Calculated properties

According to DFT (r2SCAN), the 99Ru Mössbauer spectrum of RuRh2Ga3 (space group P-3m1) has a ruthenium isomer shift referenced to metallic ruthenium of -0.65 mm/s, a Ru quadrupole interaction eQV_zz of -0.02 mm/s, an electric field gradient Vzz at Ru of -0.32 ×10²¹ V/m² and an EFG asymmetry (Ru) of 0.00.

According to DFT (r2SCAN), Mg4PdAg5 (space group C2/m) has an imaginary part of the interband dielectric function at 0.5 eV of 72, an imaginary part of the interband dielectric function at 0.75 eV of 27, an imaginary part of the interband dielectric function at 1 eV of 13, an imaginary part of the interband dielectric function at 1.25 eV of 6.2, an imaginary part of the interband dielectric function at 1.5 eV of 3.7 and an imaginary part of the interband dielectric function at 2 eV of 3.5.

According to r2SCAN+rVV10, CaIn3Bi4 (space group C2/m) has a hyperbolic bandwidth of 0.00 eV and an avg. Im ε_inter for λ from 800 to 2500 nm of 61.

According to r2SCAN+rVV10, Ba8AuO2 (space group C2/m) has an electric field gradient Vzz at O of 0.87 ×10²¹ V/m², an EFG asymmetry (O) of 0.55, an O NQCC (absolute value) of 0.538 MHz and a frequency of the uppermost O NQR line of 0.153 MHz.